Simulation summary

Q: What does PET-MAD-S 1.6 (machine-learned potential) give for tetragonal Na2CdSiSe4 in I-4?
A: The V/N is 28 Å³/atom.

Task: estimate the DFT-r2SCAN result for the (010) CuMoO4-III surface (film 9.7 angstroms in thickness) (remark: not the ground state).
Answer: E_surf 0.9 J/m²